Calculated properties

Zr$_2$Nb$_3$Ru in P6$_3$/mmc by DFT (r2SCAN) -> CIE L* 82, CIELAB a* (+ red, − green) 3, CIE 1976 b* coordinate 6, metric chroma C*$_{ab}$ 7